{"compound": "(010)-oriented 180° domain boundary in polar orthorhombic Hf0.75Zr0.25O2, space group Pca2_1", "system": "with the tetragonal pattern kept and the polar layers shifted by half a cell, cations ordered with one Zr in each 12-atom cell", "method": "r2SCAN+rVV10", "remark": "not checked against measurements", "calculated band gap (of a single domain, on the supercell's k-mesh) [eV]": 4.70, "calculated band gap (with the walls, on the supercell's k-mesh) [eV]": 4.57, "valence band edge relative to a single domain's [eV]": 0.12, "conduction band edge relative to a single domain's [eV]": -0.01}
{"compound": "bilayer of α-In2Se3-type Ga2S3 (fourfold side down) in AbBcA CbBaC stacking", "system": "site letters run upward through the stack, cations lowercase and anions uppercase", "method": "DFT (LDA)", "remark": "not checked against measurements", "calculated band gap [eV]": 0.21}